water interstitial (H2O or 2 OH) in amorphous In-Ga-Zn oxide of atomic ratio In:Ga:Zn = 3:1:1, at a site beside a void where it rests at charge 0 as two hydroxyls, with O bonded to Zn at 2.04 Å, Zn at 2.08 Å, Zn at 2.12 Å, and O bonded to Ga at 2.10 Å, In at 2.12 Å, Zn at 2.12 Å / HSE06 (relaxed in HSE06) (remark: a learned potential made the glass; not checked against measurements, and a related check on crystals missed; one site in one model) / dissociation energy ΔE_diss (intact molecule → two hydroxyls) -0.49 eV
H2O impurity (one molecule, intact or as two OH) in underdense amorphous InGaZnO₄ (4.75 g/cm³), at a site beside a void where it rests at charge 0 as two hydroxyls, with O bonded to Zn at 2.03 Å, Zn at 2.07 Å, In at 2.20 Å, and O bonded to Zn at 1.95 Å, In at 2.19 Å / r²SCAN (remark: a learned potential made the glass; not checked against measurements, and a related check on crystals missed; one site in one model; includes a lasting rearrangement of the glass) / dissociation energy ΔE_diss (intact molecule → two hydroxyls) -0.28 eV
one added water molecule (whole or as two hydroxyls) in amorphous In-Zn oxide (In:Zn = 5:1), at a site beside a void where it rests at charge 0 as two hydroxyls, with O bonded to In at 2.25 Å, In at 2.33 Å, In at 2.36 Å, and O bonded to In at 2.18 Å, In at 2.28 Å, In at 2.35 Å / HSE06 (relaxed in HSE06) (remark: a learned potential made the glass; not checked against measurements, and a related check on crystals missed; one site in one model) / dissociation energy ΔE_diss (intact molecule → two hydroxyls) -1.19 eV
water interstitial (H2O or 2 OH) in amorphous In-Ga-Zn oxide of atomic ratio In:Ga:Zn = 2:1:3, at a site beside a void where it rests at charge 0 as two hydroxyls, with O bonded to Zn at 2.03 Å, Zn at 2.23 Å, In at 2.27 Å, and O bonded to Ga at 1.89 Å, Zn at 1.99 Å, Zn at 2.20 Å / HSE06 (relaxed in HSE06) (remark: a learned potential made the glass; not checked against measurements, and a related check on crystals missed; one site in one model; includes a lasting rearrangement of the glass) / dissociation energy ΔE_diss (intact molecule → two hydroxyls) -1.71 eV